- CsNaPH (P3m1), at a pressure of 3 GPa: r2SCAN meta-GGA change in volume -13.32 %
- YSc2AlN4 (R-3m), at 6 GPa: HSE06 hybrid DFT change in volume -2.662 %
- MgZn₂O₃ (I4̄m2), at a pressure of 4 GPa: r2SCAN meta-GGA change in volume -2.622 %
- CdPbSeTe (P3m1), at a pressure of 3 GPa: r²SCAN+D3(BJ) change in volume -9.160 %
- Mg₂STe (P3m1), at a pressure of 4 GPa: r2SCAN meta-GGA change in volume -7.280 %
- V₃Mo₂ (R3̄m), at a pressure of 6 GPa: r2SCAN meta-GGA change in volume -2.517 %
- α-quartz SiO₂, at a pressure of 8 GPa: r2SCAN meta-GGA change in volume -13.25 %
- Li₂BeSiTe₄ (I4̄), at a pressure of 2 GPa: r2SCAN meta-GGA change in volume -5.278 %